DFT results

Hf2Pt2InSb (space group I-42d) / PET-OMat-S+D3(BJ) (machine-learned potential) (remark: without LO-TO splitting) / maximum zone-center phonon frequency (no LO-TO splitting): 196 cm⁻¹
inverse Heusler Fe₂NiGa / GGA-PBEsol (remark: without LO-TO splitting) / maximum zone-center phonon frequency (no LO-TO splitting): 270 cm⁻¹